Simulation summary

Task: estimate the r²SCAN result for WFeRu2 (P4/mmm).
Answer: formation energy 0.07 eV per atom

Task: estimate the r²SCAN result for Ti4NbPt5 (P4/mmm).
Answer: field gradient Vzz (Nb) 1.10 ×10²¹ V/m², field gradient's asymmetry (Nb) 0.00, quadrupole coupling size (Nb) 8.50 MHz and highest NQR line (Nb) 1.42 MHz

Q: What does r²SCAN+rVV10 give for osmium diselenide (OsSe2) (C2/m)?
A: The nearest neighbours (Os–Se) is 2.38 Å.

Task: estimate the r²SCAN+U shifted to the HSE06 gap result for CsMo2O3(PO4)2 (P21/c).
Answer: refractive index at long wavelengths 1.85, electronic permittivity 3.42, refractive index at 589 nm 1.91, birefringence at long wavelengths 0.088, birefringence at 589 nm 0.097 and onset of direct absorption at 1 per μm 3.00 eV

Task: estimate the r²SCAN+U result for RbNiPdF6 (C2).
Answer: hole mass (along a) 7.2 m_e

Q: What does r²SCAN+rVV10 give for KCuHgBr4 (P21/m)?
A: The volume is 28.4 Å³ per atom.

Task: estimate the r²SCAN result for LaAg2Sn2 (C2/m).
Answer: formation energy -0.44 eV per atom

Q: What does r²SCAN give for Pd7Cu4Au (P-3m1)?
A: The reflectance (450 nm) is 54 %, the reflectance (550 nm) is 60 %, the reflectance (633 nm) is 64 % and the reflectance (650 nm) is 65 %.

Task: estimate the r²SCAN result for Zr4RhZn (I422).
Answer: formation energy -0.39 eV per atom

Task: estimate the r²SCAN+U result for MgCr3O9 (Cc).
Answer: electron density of states mass 7.6 m_e, effective density of conduction states at 300 K 5.3e+20 per cm³, distance to the next conduction band of its spin 0.21 eV, hole density of states mass 17 m_e, effective density of valence states at 300 K 1.7e+21 per cm³ and distance to the next valence band of its spin 0.05 eV

Q: What does r²SCAN give for PdCuGa5 (C2/c)?
A: The field gradient Vzz (Pd) is -2.49 ×10²¹ V/m², the field gradient's asymmetry (Pd) is 0.29, the quadrupole coupling size (Pd) is 39.8 MHz, the highest NQR line (Pd) is 11.7 MHz, the field gradient Vzz (Cu) is 1.88 ×10²¹ V/m² and the field gradient's asymmetry (Cu) is 0.40.

Task: estimate the r²SCAN+U shifted to the HSE06 gap result for Y4NiCr3O12 (P-1).
Answer: refractive index at 589 nm (at 36° from c) 2.00, refractive index at 589 nm (at 49° from a) 2.11 and refractive index at 589 nm (at 32° from b) 2.39